{"compound": "post-perovskite magnesium metagermanate", "system": "Ni atom occupying a Ge lattice site, 1 of 6 replaced", "method": "r2SCAN", "ΔE_sub [eV]": 2.7}
{"compound": "MoW3TaN5", "space_group": "P3m1", "system": "O atom occupying a N lattice site (site 1 of 5), 1 of 20 replaced", "method": "r2SCAN+D3(BJ)-ATM", "ΔE_sub [eV]": -0.1}
{"compound": "CaC2-type yttrium dicarbide", "system": "Br atom occupying a C lattice site, 1 of 16 replaced", "method": "MACE-MPA-0 (machine-learned potential)", "ΔE_sub [eV]": 2.6}
{"compound": "BaCa2Au2", "space_group": "I4/mmm", "system": "Cu substituting for Au, 1 in 10", "method": "SevenNet-0 (machine-learned potential)", "ΔE_sub [eV]": 1.6}
{"compound": "ordered Cd0.375Zn0.625O", "space_group": "P3m1", "system": "Ni atom occupying a Zn lattice site (site 5 of 5), 1 of 15 replaced", "method": "r2SCAN", "remark": "doubtful: the run may have ended in a false, metastable or unconverged electronic or spin state", "ΔE_sub [eV]": 1.9}
{"compound": "MgLa2Zn3In4", "space_group": "C222", "system": "Ag substituting for In (site 2 of 3), 1 in 12", "method": "PET-OMAD-S (machine-learned potential)", "ΔE_sub [eV]": 0.1}
{"compound": "In3SbS6", "space_group": "P21/m", "system": "Si substituting for Sb, 1 in 4", "method": "HSE06", "remark": "doubtful: it includes the strain energy of another functional's geometry", "ΔE_sub [eV]": 0.5}
{"compound": "fluorite-type Sn2Pt", "system": "Ta atom occupying a Sn lattice site, 1 of 16 replaced", "method": "PET-OMat-S (machine-learned potential)", "ΔE_sub [eV]": 0.2}
{"compound": "Ti5Se4", "space_group": "I4/m", "system": "Cd atom occupying a Ti lattice site (7-fold site), 1 of 15 replaced", "method": "r2SCAN-L", "remark": "doubtful: it includes the strain energy of another functional's geometry", "ΔE_sub [eV]": 2.3}
{"compound": "HgZnS2", "space_group": "I-42d", "system": "Li substituting for Zn, 1 in 8", "method": "r2SCAN", "ΔE_sub [eV]": 0.4}
{"compound": "Mo2P3", "space_group": "P-6m2", "system": "As atom occupying a P lattice site (6-fold site), 1 of 21 replaced", "method": "PBEsol", "ΔE_sub [eV]": 1.0}
{"compound": "PtCaSb", "space_group": "Pnma", "system": "Bi atom occupying a Sb lattice site, 1 of 8 replaced", "method": "PET-OMat-S (machine-learned potential)", "ΔE_sub [eV]": 0.7}
{"compound": "InAuTe2", "space_group": "P2_1", "system": "As atom occupying a Te lattice site (4-fold site), 1 of 16 replaced", "method": "r2SCAN", "remark": "doubtful: it includes the strain energy of another functional's geometry", "ΔE_sub [eV]": 0.9}
{"compound": "Sr4Al6O12S", "space_group": "I-43m", "system": "Sn substituting for Al, 1 in 12", "method": "HSE06", "remark": "doubtful: it includes the strain energy of another functional's geometry", "ΔE_sub [eV]": 6.5}
{"compound": "germanium(IV) selenide (GeSe2)", "space_group": "I-42d", "system": "W atom occupying a Ge lattice site, 1 of 10 replaced", "method": "optB88-vdW", "remark": "doubtful: it includes the strain energy of another functional's geometry", "ΔE_sub [eV]": 1.0}
{"compound": "Zn2Hg3Mg2Te7", "space_group": "P1", "system": "Ga atom occupying a Zn lattice site (site 1 of 2), 1 of 4 replaced", "method": "r2SCAN+D3(BJ)-ATM", "ΔE_sub [eV]": 1.0}
{"compound": "CoZr3Si3", "space_group": "C2/m", "system": "Mo atom occupying a Zr lattice site (7-fold site), 1 of 18 replaced", "method": "BLYP", "remark": "doubtful: it includes the strain energy of another functional's geometry", "ΔE_sub [eV]": 1.7}
{"compound": "AlB2-type magnesium diboride", "space_group": "P6/mmm", "system": "Br atom occupying a B lattice site, 1 of 48 replaced", "method": "PBEsol", "ΔE_sub [eV]": 2.9}
{"compound": "NiIrV6", "space_group": "Pm-3", "system": "Ru atom occupying an Ir lattice site, 1 of 4 replaced", "method": "GAM", "ΔE_sub [eV]": 0.7}
{"compound": "Rh3La7", "space_group": "P6_3mc", "system": "Ir atom occupying a Rh lattice site, 1 of 12 replaced", "method": "r2SCAN", "ΔE_sub [eV]": -0.2}
{"compound": "BaZnP2O7", "space_group": "P-1", "system": "Sb substituting for Zn, 1 in 4", "method": "PBEsol", "ΔE_sub [eV]": 3.1}
{"compound": "SnPb5S3Se3", "space_group": "Pmm2", "system": "N atom occupying a S lattice site (site 1 of 3), 1 of 12 replaced", "method": "r2SCAN", "remark": "doubtful", "ΔE_sub [eV]": 3.5}
{"compound": "AlAg3La", "space_group": "I4mm", "system": "In atom occupying an Al lattice site, 1 of 5 replaced", "method": "MACE-MPA-0 (machine-learned potential)", "ΔE_sub [eV]": 0.2}
{"compound": "Ga6Pt4Ca", "space_group": "P-6m2", "system": "Pd atom occupying a Pt lattice site (10-fold site), 1 of 12 replaced", "method": "HSE06", "ΔE_sub [eV]": 0.3}